DFT results

Ag$_{2}$CdSiSe$_{3}$S in Cm, No. 8 by Boltzmann equation in r²SCAN => average frequency-normalised phonon broadening at 300 K at the r2SCAN level 8.2 %
Bi$_{4}$MgO$_{9}$ in P2/c, No. 13 by Boltzmann equation in r²SCAN => average frequency-normalised phonon broadening at 300 K at the r2SCAN level 10.3 %
CuPdS$_{2}$ in Pmna, No. 53 by Boltzmann equation in r²SCAN => average frequency-normalised phonon broadening at 300 K at the r2SCAN level 0.8 %
LiRhS$_{2}$ in R$\bar{3}$m, No. 166, temperature: 300 by Boltzmann equation in r²SCAN => average frequency-normalised phonon broadening at 300 K at the r2SCAN level 12.7 %
V$_{2}$SiO$_{5}$ in P$\bar{1}$, No. 2, temperature: 300 by Boltzmann equation in r²SCAN => average frequency-normalised phonon broadening at 300 K at the r2SCAN level 0.9 %, relative coherence contribution to the lattice thermal conductivity at 300 K (BTE, r2SCAN) 3.85 %
anilite (Cu$_{7}$S$_{4}$) by Boltzmann equation in r²SCAN => average frequency-normalised phonon broadening at 300 K at the r2SCAN level 14.7 %
Sn3Te4 in R-3m by Boltzmann equation in r²SCAN+rVV10 => average frequency-normalised phonon broadening at 300 K at the r2SCAN level 1.9 %
Tm$_{3}$CrO$_{6}$ in R$\bar{3}$, No. 148 by Boltzmann equation in r²SCAN => average frequency-normalised phonon broadening at 300 K at the r2SCAN level 1.2 %
Cs$_{2}$NiF$_{6}$ in Fm$\bar{3}$m, No. 225 by Boltzmann equation in r²SCAN => average frequency-normalised phonon broadening at 300 K at the r2SCAN level 10.1 %
Cr2SiO5 in I41/amd, temperature: 300 by Boltzmann equation in r²SCAN => average frequency-normalised phonon broadening at 300 K at the r2SCAN level 0.8 %, relative coherence contribution to the lattice thermal conductivity at 300 K (BTE, r2SCAN) 2.13 %
palmierite-type Ba$_{3}$V$_{2}$O$_{8}$ by Boltzmann equation in r²SCAN => average frequency-normalised phonon broadening at 300 K at the r2SCAN level 8.0 %
Y$_{2}$Te$_{5}$ in Cmcm, No. 63 by Boltzmann equation in r²SCAN+rVV10 => average frequency-normalised phonon broadening at 300 K at the r2SCAN level 1.6 %
LuCd4O(BO3)3 in Cm by Boltzmann equation in r²SCAN => average frequency-normalised phonon broadening at 300 K at the r2SCAN level 11.5 %
stannite Cu$_{2}$FeSnTe$_{4}$ by Boltzmann equation in r²SCAN => average frequency-normalised phonon broadening at 300 K at the r2SCAN level 1.4 %
Suzuki phase Li$_{6}$MgBr$_{8}$ by Boltzmann equation in r²SCAN => average frequency-normalised phonon broadening at 300 K at the r2SCAN level 24.7 %
Sn$_{2}$Te$_{5}$ in C2/m, No. 12, temperature: 300 by Boltzmann equation in r²SCAN => average frequency-normalised phonon broadening at 300 K at the r2SCAN level 4.4 %, relative coherence contribution to the lattice thermal conductivity at 300 K (BTE, r2SCAN) 17.78 %